Simulation summary

Formula, Space group, System, Method, Result
CsCl-type silver fluoride, -, "+2% (001) biaxial strain, out-of-plane dimension fixed", PET-OMat-S (machine-learned potential), "total energy per atom referenced to zero strain 5.383 meV/atom; average in-plane normal stress (+ tensile, − compressive) 2.984 GPa"
Al2PSb, R3m, "+1% biaxial strain in the (0001) plane, other dimensions held", MACE-MPA-0 (machine-learned potential), "total energy per atom referenced to zero strain 2.404 meV/atom; average in-plane normal stress (+ tensile, − compressive) 1.525 GPa"
MgZnO2, "P3m1, no. 156", "uniaxial ε_[0001] = +2%, ε⊥ = 0", PBE, "total energy per atom referenced to zero strain 2.308 meV/atom; uniaxial stress (+ tensile, − compressive) 2.950 GPa"
TaNbP2, "Imm2, no. 44", +3% (001) biaxial strain, rev-vdW-DF2, "total energy per atom referenced to zero strain 33.21 meV/atom; average in-plane normal stress (+ tensile, − compressive) 10.72 GPa"